First-principles data

tetragonal IrNiSbO6 in No. 102 by r2SCAN+U shifted to the HSE06 gap => long-wavelength refractive index 2.66, electronic part of the relative permittivity (εel) 7.07, RI at 589 nm 2.94, Δn(λ → ∞) 0.107, Δn at 589 nm 0.650, direct absorption onset at α = 1 μm⁻¹ 1.79 eV
orthorhombic Ag2GeSbSe4 in No. 31 by r2SCAN+rVV10 => DOS(EF) 0.41 per eV per atom